Compound & Space group & Case & Method & Remark & Result \\
\hline
Ni5Cu & P4/mmm & (101) surface, 4.8 Å film & DFT (PBEsol) & - & average nearest-neighbor distance ⟨d$_{NN}$⟩ 2.348 Å; slab thickness between the outermost nuclei 4.121 Å; shortest interatomic distance 2.256 Å \\
La3Ni2N3P2 & I4/mmm & (100) surface, 5.7 Å film & DFT (r2SCAN) & - & average nearest-neighbor distance ⟨d$_{NN}$⟩ 2.089 Å; slab thickness between the outermost nuclei 3.839 Å; shortest interatomic distance 1.672 Å \\
Ba2Pd6CuP & R-3m & (10-10) surface, 7.8 Å film & DFT (r2SCAN) & - & average nearest-neighbor distance ⟨d$_{NN}$⟩ 2.514 Å; slab thickness between the outermost nuclei 7.077 Å; shortest interatomic distance 2.228 Å \\
ordered Ta$_{2}$W$_{0.5}$Mo$_{0.5}$ & - & film, in (110) orientation,, about 9 Å thick, with iron in place of the outermost tungsten & DFT (PBEsol) & - & average nearest-neighbor distance ⟨d$_{NN}$⟩ 2.614 Å; thickness between the outermost atoms 6.649 Å; shortest interatomic distance between a substituted site and the remainder of the film 2.495 Å \\
Hf4GePN2 & P-6m2 & (11-20) surface, 4.9 Å film & DFT (r2SCAN) & - & average nearest-neighbor distance ⟨d$_{NN}$⟩ 2.272 Å; slab thickness between the outermost nuclei 3.989 Å; shortest interatomic distance 2.083 Å \\
In4 Pd5 Zr1 & No. 123 & (101) face, film thickness 9.8 Å & DFT (PBEsol) & - & average nearest-neighbor distance ⟨d$_{NN}$⟩ 2.738 Å; slab thickness between the outermost nuclei 8.899 Å; shortest interatomic distance 2.670 Å \\
FePt5Zn4 & P4/mmm & (110) surface, 4.0 Å film & DFT (r2SCAN) & - & average nearest-neighbor distance ⟨d$_{NN}$⟩ 2.622 Å; slab thickness between the outermost nuclei 2.318 Å; shortest interatomic distance 2.555 Å \\
Cl2 Rb1 & No. 139 & (100) face, film thickness 9.0 Å & hybrid DFT (HSE06) & - & average nearest-neighbor distance ⟨d$_{NN}$⟩ 2.675 Å; slab thickness between the outermost nuclei 6.902 Å; shortest interatomic distance 2.047 Å \\
Nb1 W1 & - & film, in (111) orientation,, about 7 Å thick, with tantalum in place of the outermost niobium & DFT (PBEsol) & - & average nearest-neighbor distance ⟨d$_{NN}$⟩ 2.657 Å; thickness between the outermost atoms 6.150 Å; shortest interatomic distance between a substituted site and the remainder of the film 2.637 Å \\
HfTiCu & P4/nmm & (100) surface, 7.6 Å film & DFT (r2SCAN) & - & average nearest-neighbor distance ⟨d$_{NN}$⟩ 2.669 Å; slab thickness between the outermost nuclei 6.065 Å; shortest interatomic distance 2.560 Å \\
LaSO & Cmce & (110) surface, 10.7 Å film & DFT (r2SCAN) & - & average nearest-neighbor distance ⟨d$_{NN}$⟩ 2.217 Å; slab thickness between the outermost nuclei 9.969 Å; shortest interatomic distance 2.090 Å \\
Sc5Al3 & I4/mmm & (100) surface, 8.7 Å film & DFT (r2SCAN) & - & average nearest-neighbor distance ⟨d$_{NN}$⟩ 2.917 Å; slab thickness between the outermost nuclei 6.668 Å; shortest interatomic distance 2.893 Å \\
Ta3Pd & Cmmm & (100) surface, 3.4 Å film & DFT (r2SCAN) & - & average nearest-neighbor distance ⟨d$_{NN}$⟩ 2.638 Å; slab thickness between the outermost nuclei 2.192 Å; shortest interatomic distance 2.529 Å \\
Ca1 Ga2 In2 & No. 139 & (100) face, film thickness 6.8 Å & DFT (r2SCAN) & - & average nearest-neighbor distance ⟨d$_{NN}$⟩ 2.803 Å; slab thickness between the outermost nuclei 5.078 Å; shortest interatomic distance 2.512 Å \\
IrCuZnGa & - & (100) film, about 10 Å thick, with Ag for the outermost Cu & DFT (PBEsol) & - & average nearest-neighbor distance ⟨d$_{NN}$⟩ 2.579 Å; thickness between the outermost atoms 8.036 Å; shortest interatomic distance between a substituted site and the remainder of the film 2.683 Å \\
Ba1 Ge1 Pd2 & No. 166 & (11$\bar{2}$0) face, film thickness 4.4 Å & DFT (r2SCAN) & - & average nearest-neighbor distance ⟨d$_{NN}$⟩ 2.655 Å; slab thickness between the outermost nuclei 2.372 Å; shortest interatomic distance 2.436 Å \\
Nb2O3 & C2/c & (110) surface, 8.8 Å film & DFT (r2SCAN) & - & average nearest-neighbor distance ⟨d$_{NN}$⟩ 2.012 Å; slab thickness between the outermost nuclei 8.337 Å; shortest interatomic distance 1.919 Å \\
C1 Hf4 N1 & No. 65 & (010) face, film thickness 15.1 Å & DFT (r2SCAN) & - & average nearest-neighbor distance ⟨d$_{NN}$⟩ 2.225 Å; slab thickness between the outermost nuclei 14.18 Å; shortest interatomic distance 2.178 Å \\
Hf1 N1 Ta1 & No. 129 & (100) face, film thickness 6.5 Å & DFT (r2SCAN) & - & average nearest-neighbor distance ⟨d$_{NN}$⟩ 2.123 Å; slab thickness between the outermost nuclei 5.113 Å; shortest interatomic distance 1.990 Å \\
Cu3Al4 & R3m & (11-20) surface, 5.5 Å film & DFT (r2SCAN) & doubtful: the cells may differ in a second way, such as a distortion that only some of them made, so their differences needn't come from the stated change & average nearest-neighbor distance ⟨d$_{NN}$⟩ 2.472 Å; slab thickness between the outermost nuclei 4.234 Å; shortest interatomic distance 2.415 Å \\
Mo5 Ta3 & No. 139 & (100) face, film thickness 9.0 Å & DFT (r2SCAN) & - & average nearest-neighbor distance ⟨d$_{NN}$⟩ 2.691 Å; slab thickness between the outermost nuclei 6.743 Å; shortest interatomic distance 2.618 Å \\
Nb1 S8 Sn3 & No. 12 & ultrathin sheet, number of layers: 1 & r2SCAN+D3(BJ) & - & average nearest-neighbor distance ⟨d$_{NN}$⟩ 2.522 Å; thickness between the outermost atoms 3.029 Å; length of lattice vector a 3.583 Å; cell parameter along the b axis 12.82 Å \\
Al4 Ti2 Y1 & No. 139 & (100) face, film thickness 10.3 Å & DFT (r2SCAN) & - & average nearest-neighbor distance ⟨d$_{NN}$⟩ 2.706 Å; slab thickness between the outermost nuclei 9.491 Å; shortest interatomic distance 2.603 Å \\
Co1 Fe1 Ge2 Sc1 & No. 119 & (100) face, film thickness 5.8 Å & DFT (PBEsol) & - & average nearest-neighbor distance ⟨d$_{NN}$⟩ 2.346 Å; slab thickness between the outermost nuclei 4.741 Å; shortest interatomic distance 2.176 Å \\